Calculated properties

Task: estimate the self-consistent phonons (a learned potential corrected by r²SCAN+rVV10, on DFT's structure as the potential relaxed it when warm) result for Na2TeI6 (P-31m) (temperature: 300).
Answer: lowest static frequency in the superlattice at 300 K by SCPH in a potential corrected to r2SCAN 16 cm⁻¹, static frequency of the softest mode that doubles the cell at 300 K by SCPH in a potential corrected to r2SCAN 16 cm⁻¹, static frequency of the lowest optical mode at Γ at 300 K by SCPH in a potential corrected to r2SCAN 20 cm⁻¹, anharmonicity σ at 300 K by SCPH in a potential corrected to r2SCAN 0.29, volume at 300 K by SCPH in a potential corrected to r2SCAN 40.53 Å³ per atom and vibrational free energy at 300 K by SCPH in a potential corrected to r2SCAN -76.5 meV per atom